Computed values

1. PdTcF6 (No. 148): r²SCAN mean electron effective mass 8.10 electron masses
2. RbLiFe2I8 (No. 147): r2SCAN+U+rVV10 mean electron effective mass 11.00 electron masses
3. C12H10Br3N3O2 (No. 2): r2SCAN+rVV10 mean electron effective mass 4.20 electron masses
4. Sm3Si2O6Cl5 (No. 12): r²SCAN mean electron effective mass 1.70 electron masses
5. AgCuIn2Te2Se2 (C2): r2SCAN+rVV10 mean electron effective mass 0.05 electron masses
6. Ga3AlP4 (No. 215): r²SCAN mean electron effective mass 0.39 electron masses
7. Mg14CoAlO16 (No. 47): r2SCAN+U mean electron effective mass 0.38 electron masses
8. CaLaAsTe (No. 160): r2SCAN+rVV10 mean electron effective mass 0.38 electron masses
9. Ca2SnSe4 (Pnma): r2SCAN+rVV10 mean electron effective mass 1.00 electron masses
10. C22H24N4O4Zn (No. 2): r2SCAN+rVV10 mean electron effective mass 8.20 electron masses
11. RbCeSeS (No. 160): r2SCAN+rVV10 mean electron effective mass 12.00 electron masses
12. C12H15NO4 (No. 2): r2SCAN+rVV10 mean electron effective mass 19.00 electron masses
13. Cs4MnAs2Cl12 (No. 166): r2SCAN+U+rVV10 mean electron effective mass 0.71 electron masses
14. Fe2InI6Cl2 (No. 1): r2SCAN+U+rVV10 mean electron effective mass 4.60 electron masses
15. BiMgO3 (No. 14): r²SCAN mean electron effective mass 1.00 electron masses
16. BiAlO3 (No. 140): r²SCAN mean electron effective mass 0.25 electron masses
17. Mg2NbBO6 (No. 62): r²SCAN mean electron effective mass 5.40 electron masses
18. CsScP2Se3S4 (No. 5): r2SCAN+rVV10 mean electron effective mass 0.62 electron masses
19. PbSO4 (Pnma): r²SCAN mean electron effective mass 1.70 electron masses
20. Mn2ScTaO6 (P21/c): r2SCAN+U mean electron effective mass 1.20 electron masses
21. LiAgPdBr6 (No. 163): r2SCAN+rVV10 mean electron effective mass 1.30 electron masses
22. K2SrZrSe4 (No. 10): r2SCAN+rVV10 mean electron effective mass 0.68 electron masses
23. SrMn2AsP (No. 107): r²SCAN mean electron effective mass 0.84 electron masses
24. SrCoSbO5 (C2/c): r2SCAN+U mean electron effective mass 15.00 electron masses